Calculated properties

the study of adsorption in HSE06+D4 (starting from r2SCAN's structures) predicts that a (101)-oriented surface of tetragonal potassium tungsten oxide (K3WO5) (P4/nmm) has an energy change on hydrogen adsorption using the HSE06 hybrid functional with Grimme's D4 dispersion of -2.72 eV.
the study of adsorption in HSE06+D4 (starting from r2SCAN's structures) gives a (01-18)-oriented surface of rhombohedral Pd-Au-Zn-In compound Pd3AuZn3In (R3m) (remark: on one of two sides that nearly tie) an energy change on hydrogen adsorption using the HSE06 hybrid functional with Grimme's D4 dispersion of -0.46 eV, an E_ads of CO (HSE06+D4) of -1.16 eV and a ΔΔE_ads(H − CO) with the D4-corrected HSE06 hybrid functional of 0.70 eV.